r²SCAN predicts that Li2SmErSe4 [P2/m] (remark: 4f levels left out) has a formation energy relative to the convex hull of 4 meV/atom and a ρ_calc of 5.73 g/cm³.